the aqueous cleavage of the Si-O bond of Si(OH)3-OSi(OH)3 (a cluster model of SiO2) by OH⁻, 3 further explicit waters, etchant at 1 mol/L, associative path by LC-ωPBE-D3(BJ)/SMD//B3LYP-D4 (remark: this method missed its lab check) → ΔGRC relative to isolated reactants (T = 25 °C) -22.0 kJ mol⁻¹, free energy of TS1 (Si–O formation with H transfer) relative to the isolated reactants at 25 °C 21.2 kJ mol⁻¹, G(adduct intermediate) − G(separated reactants) at 25 °C 3.0 kJ mol⁻¹, G(TS2) − G(separated reactants) for the Si–O bond-breaking step at 25 °C 23.3 kJ mol⁻¹, Gibbs energy ΔG of the post-reactive complex relative to the reactants at infinite separation (25 °C) -11.1 kJ mol⁻¹